Calculated properties

Crystal & Space group & Method & Computed band gap [eV] \\
\hline
Ag$_3$Al & C2/c & HSEsol & 0.00 \\